According to rev-vdW-DF2, CH2CHCH adsorbed on Si-terminated CoSi2(111) precovered with 16.1 Si per nm² (1.12 nm² cell) has a Bader net charge Q_ads of -1.24 e, an adsorbate-induced work function change of -0.59 eV and a maximum harmonic vibrational wavenumber of the adsorbate of 3018 1/cm. According to r2SCAN meta-GGA, interstitial B at the Σ5 (310)[001] symmetric tilt grain boundary in CsCl-type RuAl (one solute atom per 0.84 nm²) (remark: not checked against measurements) has a ΔE_seg for the preferred segregation site, vs an interstitial site in bulk RuAl (<0 = bound) of -1.36 eV. According to ωB97M-V/C-PCM//B3LYP-D4, the breaking of the Ta-O bond in a cluster model of Ta2O5, TaO(OH)2-OTaO(OH)2, on reaction with HCl in the aqueous phase (route starting with metal binding of the new group, in 1 M pre-associated etchant with 3 extra explicit solvent waters) (remark: this method missed its lab check; includes the metal's uptake of water; the metal may hold too few waters; forms with a further bridge, which can be much lower, were left out) has a ΔG of the reactant complex vs. separated reactants (25 °C) of -125.5 kJ/mol, a ΔG‡(TS1) vs. separated reactants (Ta–Cl formation, 25 °C) of -84.3 kJ/mol, a relative free energy of the pre-cleavage intermediate carrying a new non-aqua ligand on the metal (25 °C, sum of isolated reactants set to zero) of -133.6 kJ/mol and a ΔG of the product complex vs. separated reactants (25 °C) of -107.9 kJ/mol. At the scalar-relativistic LDA level, an isolated Rb⁰–Tl⁰ atom pair (lowest potential curve found, separated-atom asymptote set to zero) (remark: not checked against measurements) shows a V(r = 0.8 Å) of 681.1 eV, a V(r = 0.9 Å) of 420.5 eV and a V(r = 1 Å) of 265.5 eV. According to r2SCAN-D4//ωB97X-D3(BJ), the gas-phase bond fission of NH2OH yielding HONH + H (parent molecule: hydroxylamine) (remark: not checked against measurements) has a bond strength (BDE, 0 K) of 3.35 eV. At the r2SCAN + transition-state theory level, oxygen vacancy in amorphous In–Ga–Zn–O (In:Ga:Zn = 1:1:2) (162-atom model no. 4) (remark: a learned potential made the glass; not checked against measurements; corrected for the glass's own relaxation) shows a log₁₀(D / cm² s⁻¹) in charge state +2 at 100 °C of -15.5, a log₁₀(D / cm² s⁻¹) in charge state +2 at 200 °C of -12.5, a log₁₀(D / cm² s⁻¹) in charge state +2 at 300 °C of -10.7 and a log₁₀(D / cm² s⁻¹) in charge state +2 at 400 °C of -9.5. According to r2SCAN+rVV10, the reaction SiH4(g) → SiH3* + H* (dissociative adsorption) at the two atoms of one dimer (bare Ge and bare Ge) on clean Ge(001)-2×1 at an in-plane strain of −1.5% (lateral cell area of 2.48 nm²) (remark: not checked against measurements) has an adsorption energy before reaction (negative if bound) of -0.36 eV and an E_rxn (product vs. separated reactants) of -1.48 eV. At the rev-vdW-DF2 level, the reaction 27/4 CoSi2(s) + Co(CO)3(NO)(g) → 1/4 Si3N4(s) + 31/4 CoSi(s) + 2 SiO2(s) + 3 SiC(s) (remark: this method missed its lab check, putting depositions too far uphill) shows an electronic energy of reaction of -16.10 eV, a ΔG_rxn (200 °C, each gas at 1 bar) of -14.15 eV, a ΔG_rxn (300 °C, each gas at 1 bar) of -13.77 eV and a ΔG_rxn (400 °C, each gas at 1 bar) of -13.37 eV. At the r2SCAN+rVV10 level, Cs adatom on free-standing graphene with a F-passivated six-atom pore (one ring missing), one F on each of the 6 rim atoms (at its adsorption site) (remark: this method missed its lab check) shows an out-of-plane distance from the center plane of the sheet of 2.77 Å. At the HSE06-D3(BJ)//r2SCAN+rVV10 level, the etch step *AlF + HCl(g) → *AlF-Cl + H (on 1 O) (HCl splitting its H-Cl bond) on amorphous Al2O3 slab carrying 7.2 F atoms per nm² of surface (at a site with one Al that starts bonded to F at 1.78, O at 1.80, O at 1.88, O at 1.88 and O at 1.88 Å, 1.11 nm² cell) (remark: not checked against measurements; one patch of a glass that a learned potential made; one site of one small amorphous model; the surface is metastable, as it has a lower form) shows a reactant adsorption energy (negative if bound) of -0.67 eV. At the HSE06-D3(BJ)//r2SCAN+rVV10 level, the etch step (*N)3SiF + CHF3(g) → (*N)2SiF2 + *N(CHF2) (CHF3 breaking the Si-N back bond) on amorphous Si3N4 with F and NH surface densities of 4.3 and 4.3 nm⁻², respectively (site: Si, initial bonds: F 1.58 Å, N 1.73 Å, N 1.77 Å, N 1.80 Å, bond broken: 1.73 Å, cell area: 1.16 nm²) (remark: one patch of a glass that a learned potential made; one site of one small amorphous model; the surface is metastable, as it has a lower form) shows a computed energy gap E_g of the thin slab with its surface states prior to the reaction of 4.97 eV, a highest occupied level of the slab relative to the vacuum level before reaction of -6.93 eV, a LUMO level of the slab before the etch step (E_vac = 0) of -1.96 eV and a computed E_gap (thin slab, incl. surface states, TS) of 1.61 eV. According to PBEsol + Landauer transport, Cl at the Σ5 (210)[001] symmetric tilt grain boundary in fcc Rh (on Rh sites, solute coverage 1.24 atoms/nm²) (remark: the same calculation in r2SCAN missed its lab check on pure metals' clean boundaries; may not be converged) has an excess specific resistance relative to the clean boundary of 0.072 fΩ m², an areal resistance of 0.390 fΩ m², a mean reflection coefficient for electrons of 47.7 % and a conductance per area from the Landauer formula of 1.223 ×10¹⁵ S/m². According to LAK on r2SCAN geometries, an O atom (neighbours Zn at 1.96 Å (which has 3 O), Zn at 1.97 Å (4 O), In at 2.20 Å (4 O); 2.6 Å from the defect) at an O vacancy (charge +1; the missing O was bonded to 1 In and 2 Zn; nearest metals Zn at 1.6 Å, In at 2.0 Å, Zn at 2.5 Å, Zn at 3.3 Å and Zn at 3.4 Å) in amorphous oxide with a metal composition of In:Ga:Zn = 2:1:3 (remark: a learned potential made the glass; the structure isn't a minimum in HSE06; it may ionize in a larger cell; this form is never the stable one in HSE06) has a s-channel spin population in the atom's projector augmented-wave sphere of 0.013 electrons and a p-orbital spin population in the atom's PAW sphere of 0.115 electrons. At the rev-vdW-DF2 level, a SiBr4 surface species on tetragonal MoSi2(110) with Mo and Si in the outermost layer shows a vibrational zero-point energy change accompanying adsorption of -0.01 eV, a Bader net charge Q_ads of -0.82 e, a work function shift on adsorption at 1 adsorbate per 1.25 nm² of 0.62 eV and a maximum harmonic vibrational wavenumber of the adsorbate of 398 1/cm. According to ωB97M-V//ωB97X-D3(BJ), gaseous SnBr2I (name: dibromoiodotin) (remark: not checked against measurements) has an ionisation energy (vertical) of 8.80 eV, an adiabatic ionisation energy of 8.07 eV and an electron affinity E(optimized neutral) − E(optimized anion) of 3.97 eV. At the ωB97M-V without VV10//ωB97X-D3(BJ) level, gaseous Si(SiMe3)F3 (name: trifluoro(trimethylsilyl)silane) (remark: not checked against measurements) shows a mean electronic polarisability at zero frequency of 13.1 Å3. According to HSE06 hybrid DFT, Heusler LiPd2Ge [Fm-3m] (r2SCAN structure) (remark: the lattice has imaginary phonons at 295 K in one or more functionals) has a specific Sharvin conductance, (001) plane of 0.961 ×10¹⁵ S/m², a specific Sharvin conductance, (110) plane of 0.951 ×10¹⁵ S/m² and a specific Sharvin conductance, (111) plane of 0.965 ×10¹⁵ S/m². According to r2SCAN with semicore states, an O atom (bonded to 1 In and 2 Ga at 1.85 to 2.27 Å) in amorphous oxide with a metal composition of In:Ga:Zn = 2:2:1 (pristine, quenched model 5) (remark: such values missed their lab check; a learned potential made the glass) has an electric quadrupole coupling constant C_Q of the O-17 nucleus of 5.37 MHz. According to r2SCAN + T-matrix and Boltzmann transport, hydrogen incorporated on the nitrogen sublattice in aluminum nitride (charge state -2, off-site H (interstitial–vacancy-like), free-carrier scattering neglected, directionally averaged) (remark: this method missed its lab check on dopants that give free carriers; the defect's scattering is probably a little low; its structure depends on the supercell's size) has a n_defect for a 10% reduction in κ_L at 300 K of 5.1e+18 cm⁻³ and a n_defect for a 50% reduction in κ_L at 300 K of 6.9e+19 cm⁻³. According to r2SCAN-D4/SMD//B3LYP-D4, the reaction of H3O⁺(aq) with the SiO2 model cluster SiF3-OSi(OH)2F that hydrolyzes the Si–O bond (associative pathway, 3 additional explicit waters, etchant concentration 1 mol/L) (remark: this method missed its lab check; probably too high, as the hydronium must stay beside the bond) has an activation free energy at 25 °C (largest rise from the reactants or any earlier minimum) of 62.3 kJ/mol and a log10 of the reaction rate per bond in 1/s from the Eyring equation at 25 °C with 1 M etchant of 1.9. According to r2SCAN+rVV10, ZrO2, polar orthorhombic phase (Pca21) (film orientation (011), biaxial strain ε = +2%) has a density (ρ) of 5.894 g/cc and an effective IR-active phonon frequency of 287 1/cm. At the ωB97M-V//ωB97X-D3(BJ) level, the gas-phase dissociation Ir(OMe)⁻ → Ir + OCH3⁻ (remark: not checked against measurements; a ground state's spin is unsure) shows a reaction energy for dissociation at 0 K of 2.61 eV. According to r2SCAN-D4//ωB97X-D3(BJ), the reactant complex of the gas-phase protolysis MoOF4 + HN(CH3)2 → MoO(N(CH3)2)F3 + HF (S = 0) (remark: not checked against measurements) has an enthalpy relative to the separated reactants at 298 K of -106.3 kJ/mol. According to PBE0-D3(BJ)//ωB97X-D3(BJ), the gas-phase ion-pair formation e⁻ + RuO2Br → RuO2⁺ + Br⁻ + e⁻ (remark: not checked against measurements) has a minimum energy thermochemically required for the reaction at 0 K of 9.51 eV.